Cu2AgPS4 [Pmn2_1, No. 31] was studied in DFT-r2SCAN, where its ε∞ (r2SCAN) equals 7.81. Ba8Sr7PbO32 [P1, No. 1] was studied in DFT-r2SCAN, where its ε∞ (r2SCAN) equals 3.41.